DFT results

Q: What does DFT-r2SCAN give for Zn2Si2SbAs3 [C2]?
A: The bulk modulus K is 71 GPa.

Q: What does r2SCAN+rVV10 give for Nb3C2 [Fddd]?
A: The bulk modulus K is 241 GPa.

Q: What does DFT-r2SCAN give for Li2CaBr4 [Cmmm]?
A: The bulk modulus K is 20 GPa.

Q: What does DFT-r2SCAN give for NiCd [Fd3̄m, cubic]?
A: The bulk modulus K is 106 GPa.

Q: What does DFT-r2SCAN give for NbFeGe [P-62m]?
A: The bulk modulus K is 173 GPa.

Q: What does DFT-r2SCAN give for TbAgSn [P6₃mc, hexagonal]?
A: The bulk modulus K is 79 GPa.

Q: What does DFT-r2SCAN give for La₂Ni₅C₃ [P4/mbm, tetragonal]?
A: The bulk modulus K is 151 GPa.

Task: estimate the r2SCAN+rVV10 result for Ba3Sn2P4 [P21/c].
Answer: bulk modulus K 43 GPa

Task: estimate the DFT-r2SCAN result for Co₂N [Pnnm, orthorhombic].
Answer: bulk modulus K 197 GPa

Task: estimate the DFT-r2SCAN result for Al5Se8 [F-43m].
Answer: bulk modulus K 58 GPa

Task: estimate the DFT-r2SCAN result for FeCo2 [I4/mmm].
Answer: bulk modulus K 200 GPa

Task: estimate the DFT-r2SCAN result for LaAsP4 [P21/m].
Answer: bulk modulus K 59 GPa

Q: What does DFT-r2SCAN give for ReNi [P4/mmm]?
A: The bulk modulus K is 308 GPa.

Task: estimate the DFT-r2SCAN result for WC-type VN.
Answer: bulk modulus K 358 GPa
In the lab, VN (B1, Fm-3m) shows a bulk modulus of 268 GPa (film on MgO substrate).

Q: What does DFT-r2SCAN give for NaCa₃Si₂N₅ [C2/c, monoclinic]?
A: The bulk modulus K is 109 GPa.

Task: estimate the r2SCAN+rVV10 result for La₆FeTl₂ [P6̄2m, hexagonal].
Answer: bulk modulus K 43 GPa